crystal & symmetry & case & functional & surface energy [J/m2] \\
\hline
tetragonal HoCo2Si2 & #139 & (105) surface, spin-unpolarized & r²SCAN & 2.06 \\
Hf$_{4}$C$_{3}$P & R-3m, rhombohedral & (01-18)-oriented surface & r²SCAN & 1.49 \\
V$_{3}$AsN & Cmcm, orthorhombic & (130)-oriented surface & GGA-PBEsol & 1.29 \\
ScHf & P-6m2, hexagonal & (10-12)-oriented surface & r²SCAN & 1.66 \\
Ga$_{2}$VO$_{4}$ & Imma, orthorhombic & (211)-oriented surface & r2SCAN+U+rVV10 & 1.39 \\
Cd2ZnSe3 & Cc & (010) surface & r2SCAN+rVV10 & 0.50 \\
CoIn$_{3}$ & P4$_{2}$/mnm, tetragonal & (212)-oriented surface, spin-unpolarized & RPBE & 0.60 \\
Li$_{3}$Pd$_{3}$Be$_{2}$ & P-62m, hexagonal & (21-30)-oriented surface & r²SCAN & 1.10 \\
Ba$_{2}$SnTe$_{3}$ & C2/c, monoclinic & (010)-oriented surface & r2SCAN+rVV10 & 0.38 \\
ScInTe2 & R-3m & (10-17) surface & r2SCAN+rVV10 & 0.40 \\
Nb$_{3}$Pt & Fm-3m, cubic & (111)-oriented surface & r²SCAN & 2.48 \\
CrMoO$_{4}$ & Cmmm, orthorhombic & (111)-oriented surface & r²SCAN & 1.42 \\